Computed values

Calculations on TS1 of Si(NHSiH₃)₂(OH)-NHSiH₃ + H2O (silicon nitride cluster model, Si–N cleavage, H₂SO₄-assisted, aq.) (3 further explicit waters, etchant at 1 mol/L, its parts already together, associative path; at this point: Si-O forms) with B3LYP-D4/C-PCM yield a Si(central)–N(leaving) bond length of 1.873 angstrom, an imaginary frequency magnitude of 48 1/cm, a forming Si–O bond distance of 2.598 angstrom and an angle θ between the incipient bond and the bond to the leaving group (LG) of 176 degrees.

With B3LYP-D4/C-PCM, we obtain for the second intermediate in the aqueous cleavage of the Si-N bond of Si(NH2)3-NHCH3 (a cluster model of SiCN) by acid hydrolysis with H3O⁺ (3 further explicit waters, etchant at 1 mol/L, associative path; at this point: adduct) a Si(central)–N(leaving) bond length of 1.984 angstrom, an internuclear separation R(Si–O) of the new bond of 1.660 angstrom and an angle between the newly bound group and the leaving group at the reaction center of 87 degrees.

Calculations on the sixth transition state in the aqueous cleavage of the Si-N bond of Si(NH2)3-NHSi(CH3)3 (a cluster model of SiCN) by water (helped by H3PO4) (3 further explicit waters, etchant at 1 mol/L, associative path; at this point: H transfer) with B3LYP-D4/C-PCM yield a Si(central)–N(leaving) bond length of 1.849 angstrom and an imaginary frequency magnitude of 257 1/cm.

With B3LYP-D4/C-PCM, we obtain for the first intermediate in the aqueous cleavage of the Si-N bond of Si(NHSiH3)F2-NHSiH3 (a cluster model of silicon nitride) by HF with H3O⁺ (3 further explicit waters, etchant at 1 mol/L, its parts already together, associative path; at this point: adduct) a Si(central)–N(leaving) bond length of 1.714 angstrom.

With B3LYP-D4/C-PCM, we obtain for the second reaction intermediate for cleavage of the Si–N bond in Si(NHSiH₃)₂F-NHSiH₃ (silicon nitride cluster model) by HF₂⁻ in aqueous solution (3 further explicit waters, etchant at 1 mol/L, associative path; at this point: adduct) a Si(central)–N(leaving) bond length of 1.872 angstrom.

With B3LYP-D4/C-PCM, we obtain for the second transition state in the aqueous cleavage of the Si-N bond of Si(OSiH3)2(OH)-NHSiH3 (a cluster model of silicon oxynitride) by HF (3 further explicit waters, etchant at 1 mol/L, associative path; at this point: H transfer) a Si(central)–N(leaving) bond length of 1.803 angstrom and an imaginary frequency magnitude of 787 1/cm.

Calculations on the first intermediate in the aqueous cleavage of the Si-N bond of Si(NH2)3-NH2 (a cluster model of silicon nitride) by OH⁻ with N(CH3)4⁺ (3 further explicit waters, etchant at 1 mol/L, its parts already together, associative path; at this point: adduct) with B3LYP-D4/C-PCM yield a Si(central)–N(leaving) bond length of 1.782 angstrom, an internuclear separation R(Si–O) of the new bond of 1.813 angstrom and an angle between the newly bound group and the leaving group at the reaction center of 90 degrees.

With B3LYP-D4/C-PCM, we obtain for the sixth transition state in the aqueous cleavage of the Si-N bond of Si(NH2)3-NHSi(OH)3 (a cluster model of silicon nitride) by water (helped by H3PO4) (3 further explicit waters, etchant at 1 mol/L, associative path; at this point: Si-O breaks) a Si(central)–N(leaving) bond length of 1.743 angstrom and an imaginary frequency magnitude of 99 1/cm.